{"formula": "SiN", "sg": "Pnnm", "case": "at 8 GPa", "xc": "DFT-PBEsol", "electron band mass [m0]": 0.55}
{"formula": "MnB2GeO6", "sg": "R-3", "case": "spins ferromagnetic", "xc": "DFT-PBEsol", "electron band mass [m0]": 0.67}
{"formula": "C8H9NOS", "sg": "P-1", "xc": "HSE06+D3", "electron band mass [m0]": 3.64}
{"formula": "KClF6", "sg": "R-3m", "case": "-0.8% biaxial strain in the (11-20) plane", "xc": "DFT-r2SCAN", "remark": "doubtful: two programs disagree under PBEsol", "electron band mass [m0]": 1.75}
{"formula": "rhombohedral boron nitride", "case": "at 6 GPa", "xc": "r2SCAN+rVV10", "electron band mass [m0]": 0.45}
{"formula": "Sr3In2O6", "sg": "I4/mmm", "xc": "LAK", "electron band mass [m0]": 0.35}
{"formula": "CsLiTlBi", "sg": "R3m", "xc": "MGGAC", "electron band mass [m0]": 0.31}
{"formula": "selenium dioxide", "sg": "P212121", "case": "+3.6% shear strain between [100] and [001]", "xc": "MGGAC", "electron band mass [m0]": 1.34}
{"formula": "cesium hexafluorobromate", "sg": "R-3m", "xc": "TASK", "remark": "doubtful", "electron band mass [m0]": 4.45}
{"formula": "RbCrSe2O8", "sg": "P-3", "case": "on the lattice of RbCrS2O8", "xc": "DFT-HSE06", "electron band mass [m0]": 2.79}
{"formula": "NaHgF3", "sg": "R3c", "xc": "DFT-r2SCAN", "electron band mass [m0]": 0.49}
{"formula": "GeBrF3", "sg": "Cmc21", "case": "at 3 GPa", "xc": "HSE06+D3", "electron band mass [m0]": 0.52}
{"formula": "rubidium hydrogen selenide", "sg": "P21/m", "xc": "DFT-r2SCAN", "electron band mass [m0]": 0.36}
{"formula": "CsCuF6", "sg": "R-3", "xc": "TASK", "remark": "doubtful: the cell may not be fully relaxed", "electron band mass [m0]": 5.54}
{"formula": "BeZnSe2", "sg": "Pmc21", "xc": "rSCAN", "electron band mass [m0]": 0.19}
{"formula": "ZnSnSSe", "sg": "P63mc", "case": "-0.5% biaxial strain in the (0001) plane", "xc": "r2SCAN+rVV10", "electron band mass [m0]": 0.43}
{"formula": "C2HCl5", "sg": "Pnma", "case": "+1.6% uniaxial strain along [001]", "xc": "r2SCAN+D3(BJ)", "electron band mass [m0]": 1.75}
{"formula": "LaAuSeSO8", "sg": "P3m1", "xc": "DFT-PBEsol", "electron band mass [m0]": 0.57}
{"formula": "CdSnZn2Te4", "sg": "I-4", "xc": "AM05", "electron band mass [m0]": 0.26}
{"formula": "Ca2TeF2", "sg": "P-3m1", "xc": "DFT (LDA)", "electron band mass [m0]": 0.53}
{"formula": "Pb2SnHf3O9", "sg": "Cmmm", "xc": "DFT-r2SCAN", "remark": "doubtful", "electron band mass [m0]": 0.28}
{"formula": "Cs3SbO4", "sg": "Imm2", "xc": "DFT-PBEsol", "electron band mass [m0]": 0.42}
{"formula": "MnAlBSnO6", "sg": "R3", "xc": "DFT-HSE06", "electron band mass [m0]": 0.47}
{"formula": "KLi2IrH6", "sg": "P-3m1", "xc": "SG4", "electron band mass [m0]": 0.56}